crystal; space group; case; theory; remark; magnetic moment [μ_B/atom]
K₂NiF₂Br₂; C2/m; -; r²SCAN; -; 0.29
L12 CrPd₃; -; -; HSEsol; not the ground state; 0.80
La₂Mn₂O₃Te₂; I4/mmm; -2.4% biaxial strain in the (100) plane; HSE; -; 0.00
TiSn; P6/mmm; -; TPSS; -; 0.24